Calculated properties

[PBE0-D3(BJ)/SMD//B3LYP-D4 with 12 explicit outer waters] the aqueous equilibrium [WO2(OH)2(H2O)2] + C3H6O3 ⇌ [WO(C3H4O3)(OH)2(H2O)] + 2 H2O, ligand, in any protonation state: L-lactate (remark: not checked against measurements, and ωB97M-V/SMD's mean absolute error on binding constants is 1.8 log units): log_10 K (25 °C) = 4.5
[HSE06-D3(BJ)//r2SCAN+rVV10] (10-10) face of AlN with no preadsorbed species, etch step *NH + HCl(g) → Cl (on 1 Al) + *NH-H (HCl splitting its H-Cl bond; once the site has reacted with 1 HCl), simulation cell of 0.93 nm² (remark: not checked against measurements): energy barrier from the adsorbed reactants to the transition state = 0.25 eV, ΔE‡ measured from the separated reactants = -0.38 eV, Ea (reverse) = 1.99 eV